DFT results

uncovered (111) face of platinum, reacted AlMe3 (split into CH3Al (on Pt) and 2 × CH3 (on Pt)), coverage 0.94 per nm² by r2SCAN on r2SCAN+rVV10 geometries (remark: other products may be lower) => work function with the adsorbate 4.96 eV
uncovered (111) face of copper, intact adsorbed ZrCp(NMe2)3, coverage 0.67 per nm² by r2SCAN on r2SCAN+rVV10 geometries => work function with the adsorbate 3.38 eV
uncovered (111) face of iridium, adsorbed product of the step TiCl4 → TiCl3* + Cl*, coverage 0.98 per nm² by r2SCAN on r2SCAN+rVV10 geometries (remark: the product may have lower forms) => work function with the adsorbate 5.39 eV
bare CoSi2(111), ending in a Si-Co-Si trilayer, intact adsorbed Al(NMe2)3, coverage 0.91 per nm² by r2SCAN on r2SCAN+rVV10 geometries => work function with the adsorbate 3.89 eV